DFT results

r²SCAN+rVV10 predicts that La2O3-Y2O3-Al2O3 glass (24 mol% Y2O3 and 22 mol% Al2O3, balance La2O3) (remark: a learned potential made the glass) has a density of 5.464 g/cm³, a Young's modulus of 90.3 GPa, a mean coordination of the cations of 5.93, a mean bond length of 2.314 Å and a formation energy of -3.63 eV/atom.

r²SCAN+rVV10 gives Sb45S36Ge19 glass (remark: a learned potential made the glass) a density of 4.699 g/cm³, a Young's modulus of 27.0 GPa, a mean coordination of 2.86, a mean bond length of 2.580 Å and a formation energy of -0.0640 eV/atom.